First-principles data

monoclinic Zr<sub>3</sub>PtGa<sub>3</sub> in C2/m by DFT (r2SCAN) -> reflectivity (450 nm) 44 %, reflectivity (550 nm) 48 %, reflectivity (633 nm) 51 %, reflectivity (650 nm) 51 %